{"compound": "Ag2Si4Y3", "space_group": "C2/m, #12", "system": "(010) surface, film 4.2 angstroms in thickness", "method": "DFT-r2SCAN", "surface energy [J/m2]": 1.20}
{"compound": "Cu2V", "space_group": "I4/mmm, #139", "system": "(001) surface, film 11.3 angstroms in thickness", "method": "DFT-HSE06", "remark": "doubtful: it includes the strain energy of another functional's geometry", "surface energy [J/m2]": 1.62}
{"compound": "N4NbZr3", "space_group": "R-3m, #166", "system": "(11-20) surface, film 4.8 angstroms in thickness", "method": "HISS", "remark": "doubtful: it includes the strain energy of another functional's geometry", "surface energy [J/m2]": 2.95}
{"compound": "Al2Au8Zn", "space_group": "P-1, #2", "system": "(001) surface, film 6.6 angstroms in thickness", "method": "DFT-r2SCAN", "remark": "doubtful: it includes the strain energy of another functional's geometry", "surface energy [J/m2]": 0.82}
{"compound": "BaO4W", "space_group": "P21/m, #11", "system": "(001) surface, film 14.6 angstroms in thickness", "method": "PET-OMAD-S (machine-learned potential)", "surface energy [J/m2]": 0.30}
{"compound": "At2Cl2Cs2Sn", "space_group": "I4/mmm, #139", "system": "(100) surface, film 8.3 angstroms in thickness", "method": "DFT-PBEsol", "surface energy [J/m2]": 0.16}
{"compound": "FeIO6Sr", "space_group": "P312, #149", "system": "(11-20) surface, film 10.4 angstroms in thickness", "method": "BLYP", "remark": "not the ground state; doubtful: it includes the strain energy of another functional's geometry", "surface energy [J/m2]": -0.05}
{"compound": "Be3N2", "space_group": "P63/mmc, #194", "system": "(10-10) surface, film 4.9 angstroms in thickness", "method": "DFT-HSE06", "surface energy [J/m2]": 1.74}
{"compound": "IrPdSr4", "space_group": "C2/c, #15", "system": "(001) surface, film 9.6 angstroms in thickness", "method": "DFT-HSE06", "remark": "doubtful: it includes the strain energy of another functional's geometry", "surface energy [J/m2]": 0.46}
{"compound": "ScPdAu4", "space_group": "C2/m", "system": "(010) surface, 17.3 Å film", "method": "DFT-PBEsol", "surface energy [J/m2]": 1.36}
{"compound": "Ru4Ni", "space_group": "Immm", "system": "(010) surface, 7.4 Å film", "method": "HISS", "remark": "doubtful: it includes the strain energy of another functional's geometry", "surface energy [J/m2]": 3.33}
{"compound": "CuHfPd", "space_group": "I4mm, #107", "system": "(110) surface, film 14.3 angstroms in thickness", "method": "r2SCAN+SOC", "remark": "doubtful: it includes the strain energy of another functional's geometry", "surface energy [J/m2]": 1.72}
{"compound": "BaInPd", "space_group": "P213, #198", "system": "(110) surface, film 10.1 angstroms in thickness", "method": "DFT-r2SCAN", "surface energy [J/m2]": 0.61}
{"compound": "ordered In0.2Al0.8As0.6Sb0.4", "space_group": "Cm, #8", "system": "(010) surface, film 4.2 angstroms in thickness", "method": "DFT-r2SCAN", "surface energy [J/m2]": 0.54}
{"compound": "MoNiAs", "space_group": "P-62m", "system": "(10-10) surface, 5.2 Å film", "method": "DFT-r2SCAN", "surface energy [J/m2]": 1.83}
{"compound": "Mn3Nb2Ta", "space_group": "P4/mmm, #123", "system": "(110) surface, film 8.6 angstroms in thickness", "method": "DFT-PBEsol", "surface energy [J/m2]": 2.97}